Bi₂BrF₆Rb (#12) was studied in hybrid DFT (HSE06), where its calculated smallest valence-to-conduction band separation at the same k-point equals 5.20 eV.
Within hybrid DFT (HSE06), BiS₆Y₃ (#6) is found to have a calculated smallest valence-to-conduction band separation at the same k-point of 2.63 eV.
Within hybrid DFT (HSE06), IS₄Sb₂Sc (#11) is found to have a calculated smallest valence-to-conduction band separation at the same k-point of 1.94 eV.
CuGeInSe₄ (#82) was studied in HSE06+D3, where its calculated smallest valence-to-conduction band separation at the same k-point equals 1.79 eV, its density equals 5.71 g/cc and its decomposition energy ΔEd (compound minus competing phases) equals -15 meV atom⁻¹.
Within hybrid DFT (HSE06), CaH₄Rb₂ (#139) is found to have a calculated smallest valence-to-conduction band separation at the same k-point of 4.43 eV.
CsI₃Pb (#70) was studied in hybrid DFT (HSE06), where its calculated smallest valence-to-conduction band separation at the same k-point equals 3.68 eV.
Within DFT (r2SCAN), ordered Na₂.₅Li₀.₅Sb (#115) is found to have a calculated smallest valence-to-conduction band separation at the same k-point of 1.24 eV.
Within HSEsol, KTlS2 (I-4m2) is found to have a calculated smallest valence-to-conduction band separation at the same k-point of 1.81 eV, a density of 4.87 g/cc and a decomposition energy ΔEd (compound minus competing phases) of 30 meV atom⁻¹.